Computed values

orthorhombic Ga1 Ir3 Zn2 (No. 65), (010) face, 12.7 Å thick film by GGA-PBEsol -> electronic density of states near the Fermi level (within about 0.2 eV) 0.793 states/eV per atom
triclinic AgCN4H4 (No. 2), neutral H vacancy (site 3 of 4), 40-atom simulation cell by r2SCAN+D3(BJ) (remark: doubtful: differences from other cells or methods may come from unequal k-meshes, smearings or other settings) -> max. atomic spin moment ms 0.204 μ_B
rhombohedral Ba2 Ir1 Ni1 Zn6 (No. 166), (11-20) face, 13.2 Å thick film by r²SCAN -> electronic density of states near the Fermi level (within about 0.2 eV) 0.401 states/eV per atom
trigonal C1 Ge3 Si2 (No. 156) by vdW-DF3-opt2 -> electronic density of states near the Fermi level (within about 0.4 eV) 0.117 states/eV per atom
triclinic Ni2 Sc1 Zn10 (No. 2) by optB88-vdW -> electronic density of states near the Fermi level (within about 0.4 eV) 0.437 states/eV per atom
beta-Ge3N4 (No. 176), Pt-for-Ge substitution, site fraction 1/12 by GGA-PBEsol -> ΔE_sub 4.78 eV
Rh7Ga (Fm-3m) by r2SCAN+D3(BJ)-ATM -> electronic density of states near the Fermi level (within about 0.4 eV) 0.972 states/eV per atom
triclinic Cd4 Ge1 O16 Sn5 (No. 2), neutral O vacancy (site 5 of 8), 26-atom supercell, referenced to the pure elements by optPBE-vdW (remark: doubtful: it includes the strain energy of another functional's geometry) -> formation enthalpy 2.70 eV
Ti3Co2Ni2Zn (Cm) by GGA-PBEsol -> magnetization M 0.04 μB per atom
AuAlClBr3 (P1) by HSE06+D3 -> theoretical direct band gap 4.670 eV
orthorhombic Al12 Ir3 Rh1 (No. 44) by r²SCAN -> theoretical band-gap energy 0.00 eV
tetragonal As1 Cu1 Pd5 (No. 123), neutral Pd vacancy (11-fold site), 28-atom simulation cell by GGA-PBEsol -> electronic density of states near the Fermi level (within about 0.4 eV) 0.615 states/eV per atom